DFT results

Sn2Ge2SSe3 in Pm, monoclinic | r²SCAN+rVV10 | minimum first-shell distance around Se: 2.571 Å | distance from Se to its farthest first-shell neighbor: 2.756 Å
Mo2S3Se in P2_1/m, monoclinic | PBE+D3(BJ) | minimum first-shell distance around Se: 2.520 Å | distance from Se to its farthest first-shell neighbor: 2.521 Å
Co2GeS2Se in P2_1, monoclinic | GGA-PBEsol | minimum first-shell distance around Se: 2.319 Å | distance from Se to its farthest first-shell neighbor: 2.387 Å
CdZnSe2 in Cm, monoclinic | GGA-PBEsol | minimum first-shell distance around Se: 2.430 Å | distance from Se to its farthest first-shell neighbor: 2.642 Å
AgCuCr2Se4 in Cm | DFT-LDA | minimum first-shell distance around Se: 2.344 Å | distance from Se to its farthest first-shell neighbor: 2.640 Å
Pb4SSe2Te in Cm, monoclinic | GGA-PBEsol | minimum first-shell distance around Se: 3.045 Å | distance from Se to its farthest first-shell neighbor: 3.096 Å
Pb2SnSeTe2 in Cm, monoclinic | r2SCAN meta-GGA | minimum first-shell distance around Se: 2.944 Å | distance from Se to its farthest first-shell neighbor: 3.417 Å
W2Mo2S7Se in Pm | PBE+D3(BJ) | minimum first-shell distance around Se: 2.518 Å | distance from Se to its farthest first-shell neighbor: 2.524 Å
ZrTiSe2Te2 in P2/m | PBE+D3(BJ) | minimum first-shell distance around Se: 2.585 Å | distance from Se to its farthest first-shell neighbor: 2.666 Å
GaAlSe3 in C2/m | GGA-PBE | minimum first-shell distance around Se: 2.404 Å | distance from Se to its farthest first-shell neighbor: 2.650 Å
Nb2Re2Se7Te in Pm, monoclinic | PBE+D3(BJ) | minimum first-shell distance around Se: 2.472 Å | distance from Se to its farthest first-shell neighbor: 2.615 Å
TaVSe5 in Pm, monoclinic | GGA-PBEsol | minimum first-shell distance around Se: 2.344 Å | distance from Se to its farthest first-shell neighbor: 2.513 Å
La4O4SSe in P2/m, monoclinic | GGA-PBEsol | minimum first-shell distance around Se: 3.060 Å | distance from Se to its farthest first-shell neighbor: 3.076 Å
ZrSnS2Se2 in Pm, monoclinic | PBE+D3(BJ) | minimum first-shell distance around Se: 2.665 Å | distance from Se to its farthest first-shell neighbor: 2.781 Å
SbGaSe2Te in Cm | PBE+D3(BJ) | minimum first-shell distance around Se: 2.574 Å | distance from Se to its farthest first-shell neighbor: 2.933 Å
TaSnSe4 in P2/m | PBE+D3(BJ) | minimum first-shell distance around Se: 2.585 Å | distance from Se to its farthest first-shell neighbor: 2.798 Å
Bi3SbSeTe5 in Cm, monoclinic | PBE+D3(BJ) | minimum first-shell distance around Se: 2.849 Å | distance from Se to its farthest first-shell neighbor: 2.907 Å
WMoSSe3 in Cm, monoclinic | PBE+D3(BJ) | minimum first-shell distance around Se: 2.524 Å | distance from Se to its farthest first-shell neighbor: 2.538 Å
PtWSe4 in P2/m, monoclinic | rev-vdW-DF2 | minimum first-shell distance around Se: 2.530 Å | distance from Se to its farthest first-shell neighbor: 2.585 Å
SnGe3Se2Te2 in Pm, monoclinic | rev-vdW-DF2 | minimum first-shell distance around Se: 2.581 Å | distance from Se to its farthest first-shell neighbor: 3.198 Å
W3MoSe7Te in Cm, monoclinic | rVV10 | minimum first-shell distance around Se: 2.561 Å | distance from Se to its farthest first-shell neighbor: 2.581 Å
Sn2S3Se in Cm, monoclinic | r²SCAN+D3(BJ) | minimum first-shell distance around Se: 2.685 Å | distance from Se to its farthest first-shell neighbor: 2.687 Å
Sn4S2SeTe in Pm, monoclinic | rev-vdW-DF2 | minimum first-shell distance around Se: 2.762 Å | distance from Se to its farthest first-shell neighbor: 2.825 Å
Sn4S5Se3 in Cm, monoclinic | GGA-PBEsol | minimum first-shell distance around Se: 2.685 Å | distance from Se to its farthest first-shell neighbor: 2.697 Å